According to PBEsol on r2SCAN+rVV10 geometries, a free-standing (100) film of 2 cation layers cut from polar orthorhombic (Pca21) HfO2 (polar axis c, with 2 H2O taken up on each face per 25 Å² cell) (remark: not checked against measurements; sensitive to the arrangement of H) has a magnitude of the difference between its faces' vacuum levels of 0.00 eV.